First-principles data

ZrO2, (010) thin film, roughly 8 angstroms thick / PBEsol / EA: 1.6 eV
In2PAs (I-42d) / PET-OMat-S (machine-learned potential) / volume: 28 Å3/atom
WS2, 2D sheet / optB86b-vdW / EA: 4.1 eV
PdAuAl4 (R-3m), (11-20) surface, thickness t = 6.4 Å / LDA / D(E) averaged from about 0.2 eV below to about 0.2 eV above E_F: 0.472 states/eV per atom
BiSb3SeTe5 (Cm), (010) surface, thickness t = 8.5 Å / PBE+D4 / ionization potential: 4.8 eV
CoAuPb4 (I422), (100) surface, thickness t = 6.9 Å / LDA / D(E) averaged from about 0.2 eV below to about 0.2 eV above E_F: 0.615 states/eV per atom
wolframite InTaO4, (010) surface, thickness t = 11.6 Å / HSE06@PBE / theoretical E_gap: 4.8 eV
Li5GaN2Te (P4/mmm), Sb substituting for Te, 1 in 4 / SevenNet-0 (machine-learned potential) / substitution energy E_sub: 0.5 eV
PdAs2, (001) film, about 9 Å thick, with P for the outermost As / r2SCAN / theoretical E_gap: 0.0 eV
InGaSSe, neutral Se vacancy in a sheet, 36-atom cell / optB86b-vdW (remark: doubtful) / EA: 4.8 eV
Nb2W2S3Se4Te (Cm) / LDA / formation enthalpy: -0.8 eV per atom
Al2CS (R3m), neutral Al vacancy (3-fold site), 28-atom cell / PBEsol / net μ_spin per cell: 1 μ_B / maximum atom-resolved spin moment: 0.145 μ_B
IrO2 (Pa-3), (110) surface, thickness t = 8.6 Å / vdW-DF2 / vacuum work function: 5.2 eV
Pb2SSe (R-3m) / r2SCAN (remark: doubtful: it includes the strain energy of another functional's geometry) / formation enthalpy: -0.7 eV per atom
Sc8P3I3 (P-1), S-on-I substitution (site 1 of 2), 1 out of 6 / PBE / D(E) averaged from about 0.4 eV below to about 0.4 eV above E_F: 0.724 states/eV per atom
Ge3Si3N8 (C2), neutral N vacancy (site 4 of 4), 28-atom supercell, referenced to the pure elements / LDA (remark: doubtful: it includes the strain energy of another functional's geometry) / energy of formation: 4.9 eV